Benchmark for Mn2GeO4 (Pbam)

Density. Calculations give 5.71 g/cm³ with r2SCAN+U+rVV10 and 5.66 g/cm³ with r2SCAN+U. Experiment gives 5.68 g/cm³ (δ, Sr2PbO4 type, X-ray density), 5.69 g/cm³ (high-pressure form, orthorhombic, X-ray density, X-ray diffraction) and 5.676 g/cm³ (δ, Sr2PbO4 type, X-ray density, quenched from high pressure, X-ray diffraction).